Computed values

gaseous SnMe3F, name: fluorotrimethyltin
functional: r2SCAN-D4//ωB97X-D3(BJ)
remark: not checked against measurements; the ion is at best metastable
anion vertical detachment energy: 1.52 eV

gaseous ZrCl(NMe2), name: chloro(dimethylamido)zirconium
functional: r2SCAN-D4//ωB97X-D3(BJ)
remark: not checked against measurements
anion vertical detachment energy: 0.74 eV

gaseous VOCl2, name: dichlorooxovanadium
functional: B2GP-PLYP-D3(BJ)//ωB97X-D3(BJ)
remark: not checked against measurements; spin-contaminated
anion vertical detachment energy: 3.00 eV

gaseous IrOCl3, name: trichlorooxoiridium
functional: r2SCAN-D4//ωB97X-D3(BJ)
remark: not checked against measurements; a ground state's spin is unsure; lacks the spin-orbit correction
anion vertical detachment energy: 4.19 eV

gaseous Al(OH2), name: aquaaluminium
functional: CCSD(T)//ωB97X-D3(BJ)
remark: not checked against measurements
anion vertical detachment energy (the anion is rearranged): 1.37 eV

gaseous Ni(CO)3(CNMe), name: tricarbonyl(methyl isocyanide)nickel
functional: B2GP-PLYP-D3(BJ)//ωB97X-D3(BJ)
remark: not checked against measurements; the double hybrid and the other functionals disagree; spin-contaminated; the ion is at best metastable
anion vertical detachment energy: 0.18 eV

gaseous AgCl(PMe3), name: chloro(trimethylphosphine)silver
functional: PBE0-D3(BJ)//ωB97X-D3(BJ)
remark: not checked against measurements; the ion is at best metastable
anion vertical detachment energy: 0.85 eV

gaseous HfF4(OMe2), name: (dimethyl ether)tetrafluorohafnium
functional: B2GP-PLYP-D3(BJ)//ωB97X-D3(BJ)
remark: not checked against measurements; the ion is at best metastable
anion vertical detachment energy: 1.63 eV

gaseous VI2, name: vanadium diiodide
functional: B2GP-PLYP-D3(BJ)//ωB97X-D3(BJ)
remark: not checked against measurements; an electronic state is unsure; probably a little low, as the bonds to iodine come out too short
anion vertical detachment energy: 2.07 eV

gaseous Ru(dmae)2, name: bis(2-dimethylaminoethoxo)ruthenium
functional: PBE0-D3(BJ)//ωB97X-D3(BJ)
remark: not checked against measurements
anion vertical detachment energy: 0.20 eV

gaseous CoF2(NH2), name: amidodifluorocobalt
functional: r2SCAN-D4//ωB97X-D3(BJ)
remark: not checked against measurements; a structure keeps a stray imaginary mode; not a one-electron transition, so may not be a spectrum's first strong band
anion vertical detachment energy: 2.77 eV

gaseous SiI(NMe2)3, name: tris(dimethylamino)iodosilane
functional: r2SCAN-D4//ωB97X-D3(BJ)
remark: not checked against measurements; the ion is at best metastable
anion vertical detachment energy: 1.74 eV

gaseous SiHMe2Cl, name: chlorodimethylsilane
functional: r2SCAN-D4//ωB97X-D3(BJ)
remark: not checked against measurements; the ion is at best metastable
anion vertical detachment energy: 1.83 eV

gaseous SiH2(NHMe2), name: (dimethylamine)dihydridosilicon
functional: CCSD(T)//ωB97X-D3(BJ)
remark: not checked against measurements; the ion is at best metastable
anion vertical detachment energy (the anion is in loosely held pieces): 1.36 eV

gaseous WF3, name: tungsten trifluoride
functional: r2SCAN-D4//ωB97X-D3(BJ)
remark: not checked against measurements
anion vertical detachment energy: 1.20 eV

gaseous RhF, name: rhodium monofluoride
functional: PBE0-D3(BJ)//ωB97X-D3(BJ)
remark: not checked against measurements; a ground state's spin is unsure; not a one-electron transition, so may not be a spectrum's first strong band
anion vertical detachment energy: 1.40 eV

gaseous CuCl(NMe3), name: chloro(trimethylamine)copper
functional: B2GP-PLYP-D3(BJ)//ωB97X-D3(BJ)
remark: not checked against measurements; the ion is at best metastable
anion vertical detachment energy: 0.63 eV

gaseous CoH2F, name: fluorodihydridocobalt
functional: r2SCAN-D4//ωB97X-D3(BJ)
remark: not checked against measurements; a structure keeps a stray imaginary mode; not a one-electron transition, so may not be a spectrum's first strong band
anion vertical detachment energy: 3.02 eV

gaseous RuCl2(OH), name: dichloro(hydroxo)ruthenium
functional: CCSD(T)//ωB97X-D3(BJ)
remark: not checked against measurements
anion vertical detachment energy: 3.71 eV

gaseous CHF2CN, name: difluoroacetonitrile
functional: ωB97M-V//ωB97X-D3(BJ)
remark: not checked against measurements; the ion is at best metastable
anion vertical detachment energy (the anion is much stretched): 2.56 eV

gaseous Ru(allyl), name: (allyl)ruthenium
functional: ωB97M-V//ωB97X-D3(BJ)
remark: not checked against measurements; a ground state's spin is unsure; spin-contaminated; lacks the spin-orbit correction; not a one-electron transition, so may not be a spectrum's first strong band
anion vertical detachment energy: 0.28 eV

gaseous VI, name: vanadium monoiodide
functional: CCSD(T)//ωB97X-D3(BJ)
remark: not checked against measurements; a ground state's spin is unsure; probably a little low, as the bonds to iodine come out too short
anion vertical detachment energy: 1.42 eV

gaseous ZnEt2(NHMe2), name: (dimethylamine)diethylzinc
functional: ωB97M-V//ωB97X-D3(BJ)
remark: not checked against measurements; the ion is at best metastable
anion vertical detachment energy (the anion is in loosely held pieces): 0.21 eV

gaseous HfF4(thf), name: tetrafluoro(tetrahydrofuran)hafnium
functional: r2SCAN-D4//ωB97X-D3(BJ)
remark: not checked against measurements; the ion is at best metastable
anion vertical detachment energy: 1.76 eV